Calculated properties

rev-vdW-DF2//r²SCAN+rVV10 predicts that the reaction O-H* + AlCl3 → O-AlCl2* + HCl at a full inhibitor layer of (dimethylamino)trimethylsilane (bound by SiMe3(NMe2) + H* → SiC3H9* + C2H7N; 2.8 per nm²) on amorphous SiO2 with 4.1 OH per nm² (1.45 nm² cell) (remark: not checked against measurements; one patch of a glass that a learned potential made; the slab has a lower form) has a saddle-point energy relative to the isolated reactants of 0.62 eV, a barrier height measured from the adsorbed state of 1.33 eV, a shift of the transition-state energy by the inhibitor, inhibited less uninhibited surface, each at its best site of 1.60 eV and an E(separated products) − E(separated reactants) of -0.31 eV.